Simulation summary

Crystal	Case	Method	Remark	Surface energy σ (mean of both faces, relative to the equally strained crystal) [J m-2]	Energy relative to the unstrained bulk monoclinic (P21/c) phase [meV per cation]	abs(E_vac(top face) − E_vac(bottom face)) [eV]
freestanding Hf0.5Zr0.5O2 membrane with (001) faces and 6 cation layers, derived from the antipolar orthorhombic Pbca polymorph	indexed on a 10.0 × 5.2 × 5.1 Å cell, Hf and Zr in alternate planes, at +1.5% biaxial strain, bare	r2SCAN on r2SCAN+rVV10 geometries	not checked against measurements; it may have no barrier to the lower form; only metastable	1.81	566.7	0.00